PBE0-D3(BJ)/SMD//B3LYP-D4 run on HF + Si(NH2)2(OSiH3)(NHSiH3) → SiH3(NH2) + SiF(NH2)2(OSiH3) (in water), pure water as a continuum only, non-dissociated solutes at 1 mol/L (remark: checked against only a few measurements; the continuum hydrates HF too weakly) finished: free-energy change ΔG from reactants to products at 25 °C = -75.7 kJ mol⁻¹
LAK on r2SCAN geometries run on amorphous InGaZnO_x (In/Ga/Zn molar ratio 1/1/2), Zn atom (bonded to 4 O; 3.26 Å from the defect) at interstitial H (charge -1; as H on metal; nearest metals In at 1.8 Å, In at 1.9 Å, Zn at 2.2 Å, Zn at 2.9 Å and Zn at 3.2 Å) (remark: such values missed their lab check; a learned potential made the glass; usually not the lowest form at this charge; includes a lasting rearrangement of the glass) finished: ⁶⁷Zn quadrupole coupling constant (C_Q) = 20.4 MHz
r2SCAN-D4//ωB97X-D3(BJ) run on gas-phase dissociative electron attachment e⁻ + Ir(iPr-amd)(CO) → Ir(CO) + iPr-amd⁻, iPr-amd: N,N'-diisopropylacetamidinato (remark: not checked against measurements) finished: thermochemical threshold at 0 K = 1.85 eV
transition-state theory on RPBE with r2SCAN+rVV10's prefactor run on one Ru adatom at the triangular-microfaceted B step of the Ir(111) surface (remark: the same calculation in r2SCAN+rVV10 missed its lab check on barriers; functionals disagree on its spin) finished: hopping rate per path along the step edge, at its foot, at 25 °C = 8.7 s⁻¹, hopping rate per path along the step edge, at its foot, at 100 °C = 1700 s⁻¹, hopping rate per path along the step edge, at its foot, at 250 °C = 680000 s⁻¹, hopping rate per path along the step edge, at its foot, at 400 °C = 1.9e+07 s⁻¹